Computed values

Task: estimate the transition-state theory on optB88-vdW//r²SCAN+rVV10 result for the reaction Ru(C6H6)(chd·H)* + H2 → Ru(chd·H)(H2)* + C6H6 (with the co-reactant's H-H bond parted) on amorphous HfO$_2$ with adsorbed O-Ru(C$_6$H$_6$)(chd·H)* (OH density 6.7 per nm²) from the addition of Ru(C$_6$H$_6$)(chd) to O-H* with no gas-phase byproduct (in-plane cell area 1.19 nm², pressure of the gas 10 Pa) (remark: not checked against measurements; a lower path may exist; a structure isn't fully relaxed; one patch of a glass that a learned potential made; the saddle may be that of another motion; with estimated vibrations).
Answer: log10 of the net rate per site in s⁻¹, ignoring competing reactions (150 °C) -11.7, log10 of the net rate per site in s⁻¹, ignoring competing reactions (250 °C) -8.8, log10 of the net rate per site in s⁻¹, ignoring competing reactions (350 °C) -6.9 and log10 of the net rate per site in s⁻¹, ignoring competing reactions (450 °C) -5.4

Q: What does transition-state theory on rev-vdW-DF2//r²SCAN+rVV10 give for the reaction MoO2Cl2 → MoO2Cl* + Cl* at a full inhibitor layer of CF3C2H4SH (bound by CF3C2H4SH → C3H4SF3* + ½ H2; 5.6 per nm²) on bare TiN(100) (1.78 nm² cell, gas at 10 Pa) (remark: not checked against measurements; from a constrained structure, not a true saddle; its electronic state is in doubt; the final products' energy is unknown; the top may be a constrained point on the way into the layer; with estimated vibrations)?
A: The log10 of the net rate per site in s⁻¹, ignoring competing reactions (250 °C) is -37.3, the log10 of the net rate per site in s⁻¹, ignoring competing reactions (400 °C) is -29.4 and the log10 of the net rate per site in s⁻¹, ignoring competing reactions (550 °C) is -24.3.

Task: estimate the transition-state theory on rev-vdW-DF2//r²SCAN+rVV10 result for the reaction O-[C4H12NSi]* + Mo(NtBu)2(NMe2)2 → O-Mo(NtBu)2(NMe2)* + [C4H12NSi]NMe2 (Mo(NtBu)2(NMe2)2 = bis(tert-butylimido)bis(dimethylamido)molybdenum) at a full inhibitor layer of bis(dimethylamino)dimethylsilane (bound by SiMe2(NMe2)2 + H* → SiC4H12N* + C2H7N; 1.8 per nm²), less one molecule per cell, on amorphous Al$_2$O$_3$ with 7.2 OH per 100 Å² of surface (in-plane cell area 1.11 nm², pressure of the gas 10 Pa) (remark: not checked against measurements; an unconfirmed saddle; crowded by its periodic images; one patch of a glass that a learned potential made; other bonds change too; the slab has a lower form; with estimated vibrations).
Answer: log10 of the net rate per site in s⁻¹, ignoring competing reactions (150 °C) -15.2, log10 of the net rate per site in s⁻¹, ignoring competing reactions (250 °C) -13.5 and log10 of the net rate per site in s⁻¹, ignoring competing reactions (350 °C) -12.4

Q: What does transition-state theory on optB88-vdW//r²SCAN+rVV10 give for the reaction [C5H14NSi]* + HfCl4 → Cl* + [C5H14NSi]HfCl3* at a full inhibitor layer of (dimethylamino)trimethylsilane (bound by SiMe3(NMe2) → SiC5H14N* + ½ H2; 1.9 per nm²) on bare Cu(110) slab (in-plane cell area 1.08 nm², pressure of the gas 10 Pa) (remark: not checked against measurements; from a constrained structure, not a true saddle; the product can fall back, so it assumes a further step that takes 1 s; the top may be a constrained point on the way into the layer; with estimated vibrations)?
A: The log10 of the net rate per site in s⁻¹, ignoring competing reactions (150 °C) is -0.4, the log10 of the net rate per site in s⁻¹, ignoring competing reactions (250 °C) is -2.7 and the log10 of the net rate per site in s⁻¹, ignoring competing reactions (350 °C) is -4.2.